Relaxed structures from a DFT study of cyclo[CH2CHCHCHCHCH] adsorbed on Ru/Si-terminated CsCl-type RuSi(110) precovered with 14.4 Si per nm²

They can include metastable forms and reference structures, such as a clean host or a free molecule. Learned potentials proposed many of the starting structures, and made any amorphous part.

A slab (C6H7Ru32Si46), relaxed in rev-vdW-DF2 with the first 32 atoms held:
91
Lattice="10.1525 0 0 -3.3842 9.5719 0 0 0 25" pbc="T T F"
Ru 0.846 1.196 6
Si 3.384 1.196 6
Ru 5.922 1.196 6
Si 8.46 1.196 6
Si 0 3.59 6
Ru 2.538 3.59 6
Si 5.076 3.59 6
Ru 7.614 3.59 6
Ru -0.846 5.982 6
Si 1.692 5.982 6
Ru 4.23 5.982 6
Si 6.768 5.982 6
Si -1.692 8.375 6
Ru 0.846 8.375 6
Si 3.384 8.375 6
Ru 5.922 8.375 6
Si 0 0 8.072
Ru 2.538 0 8.072
Si 5.076 0 8.072
Ru 7.614 0 8.072
Ru -0.846 2.393 8.072
Si 1.692 2.393 8.072
Ru 4.23 2.393 8.072
Si 6.768 2.393 8.072
Si -1.692 4.786 8.072
Ru 0.846 4.786 8.072
Si 3.384 4.786 8.072
Ru 5.922 4.786 8.072
Ru -2.538 7.179 8.072
Si 0 7.179 8.072
Ru 2.538 7.179 8.072
Si 5.076 7.179 8.072
Ru 0.856 1.224 10.131
Si 3.386 1.191 10.098
Si -0.042 3.527 10.143
Ru 7.585 3.593 10.129
Ru -0.851 5.969 10.132
Si 6.792 6.031 10.135
Si -1.668 8.422 10.13
Ru 0.856 8.372 10.122
Ru 5.91 8.398 10.126
Si 8.407 1.137 10.16
Ru 5.87 1.227 10.204
Ru 2.639 3.56 10.198
Si 5.106 3.63 10.176
Si 1.662 5.914 10.168
Ru 4.24 5.986 10.159
Si 3.349 8.309 10.183
Si 6.72 2.405 12.132
Si 0.026 0.044 12.176
Ru 2.643 0.127 12.163
Ru 9.124 2.236 12.184
Si 1.751 2.354 12.211
Ru 0.767 4.551 12.161
Si -1.642 4.746 12.15
Si 3.414 4.837 12.208
Ru 6.031 4.976 12.248
Ru 2.357 7.006 12.226
Si -0.053 7.215 12.152
Si 5.073 7.182 12.224
Ru -2.481 7.348 12.176
Ru 4.091 9.38 12.232
Si 1.682 9.533 12.224
Ru 4.348 2.664 12.832
Si 7.476 5.858 14.185
Si -0.412 5.142 14.345
Si -0.101 1.296 14.425
Si 7.885 2.161 14.414
Si 6.114 3.755 14.397
Si 6.557 0.243 14.515
Si 1.003 3.351 14.464
Si 3.12 6.273 14.482
Si 0.918 7.059 14.472
Si -2.896 8.355 14.458
Si -0.517 8.976 14.499
Si 4.698 8.057 14.555
Si 4.369 1.165 14.818
Si 3.239 3.869 14.759
C 5.497 4.181 16.196
H 5.362 5.276 16.153
C 4.138 3.519 16.412
C 4.291 2.01 16.596
H 7.557 4.108 16.911
H 3.364 1.578 17.013
C 6.541 3.849 17.269
H 3.596 3.974 17.264
C 5.469 1.598 17.409
C 6.496 2.415 17.7
H 5.493 0.559 17.754
H 6.374 4.502 18.149
H 7.337 2.036 18.288

A slab (C6H7Ru32Si46), relaxed in rev-vdW-DF2 with the first 32 atoms held:
91
Lattice="10.1525 0 0 -3.3842 9.5719 0 0 0 25" pbc="T T F"
Ru 0.846 1.196 6
Si 3.384 1.196 6
Ru 5.922 1.196 6
Si 8.46 1.196 6
Si 0 3.59 6
Ru 2.538 3.59 6
Si 5.076 3.59 6
Ru 7.614 3.59 6
Ru -0.846 5.982 6
Si 1.692 5.982 6
Ru 4.23 5.982 6
Si 6.768 5.982 6
Si -1.692 8.375 6
Ru 0.846 8.375 6
Si 3.384 8.375 6
Ru 5.922 8.375 6
Si 0 0 8.072
Ru 2.538 0 8.072
Si 5.076 0 8.072
Ru 7.614 0 8.072
Ru -0.846 2.393 8.072
Si 1.692 2.393 8.072
Ru 4.23 2.393 8.072
Si 6.768 2.393 8.072
Si -1.692 4.786 8.072
Ru 0.846 4.786 8.072
Si 3.384 4.786 8.072
Ru 5.922 4.786 8.072
Ru -2.538 7.179 8.072
Si 0 7.179 8.072
Ru 2.538 7.179 8.072
Si 5.076 7.179 8.072
Si 3.385 1.2 10.09
Si -0.041 3.526 10.131
Ru 7.6 3.586 10.105
Ru -0.877 5.998 10.138
Si 6.787 6.015 10.109
Si -1.687 8.396 10.132
Si 8.425 1.136 10.154
Ru 0.883 1.199 10.166
Ru 5.872 1.229 10.19
Ru 2.602 3.583 10.189
Si 5.089 3.625 10.152
Si 1.666 5.93 10.165
Ru 4.233 6 10.152
Si 3.364 8.32 10.167
Ru 0.837 8.38 10.153
Ru 5.936 8.389 10.161
Si 6.722 2.439 12.081
Si 8.472 4.723 12.139
Si -0.011 7.133 12.124
Ru 9.132 2.241 12.166
Si 1.712 2.399 12.175
Ru 0.699 4.6 12.154
Si 3.413 4.864 12.18
Ru 6.06 4.983 12.194
Si 5.125 7.184 12.19
Ru 4.118 9.391 12.233
Si 1.736 9.484 12.152
Si 0.057 0.052 12.278
Ru 2.711 0.243 12.286
Ru 2.371 7.01 12.266
Ru -2.41 7.395 12.294
Ru 4.319 2.69 12.637
Si 4.057 0.917 14.301
Si 7.799 1.941 14.292
Si 7.311 5.617 14.264
Si -0.887 8.432 14.255
Si 0.871 3.229 14.391
Si 6.021 3.496 14.366
Si -0.51 5.037 14.4
Si 6.346 0.124 14.47
Si -0.17 1.144 14.519
Si 3.094 6.114 14.547
Si 0.905 6.9 14.456
Si 4.509 7.965 14.457
Si 3.128 3.719 14.603
Si 6.964 7.989 14.629
C 3.634 1.508 16.122
H 2.554 1.299 16.228
C 3.852 3.028 16.212
C 5.327 3.415 16.231
H 5.435 4.464 16.56
H 1.117 9.242 16.934
C 6.175 2.52 17.062
H 3.327 3.439 17.097
C 4.407 0.739 17.205
H 7.183 2.868 17.313
C 5.767 1.311 17.486
H 3.816 0.744 18.142
H 6.444 0.7 18.092
